{"compound": "ordered PbTe0.5Se0.5", "space_group": "P4/nmm, tetragonal", "method": "GGA-PBEsol", "enthalpy of formation [eV/atom]": -0.43}
{"compound": "Co3Ge2", "space_group": "P-6m2, hexagonal", "method": "GGA-PBE", "remark": "doubtful: it includes the strain energy of another functional's geometry", "enthalpy of formation [eV/atom]": -0.08}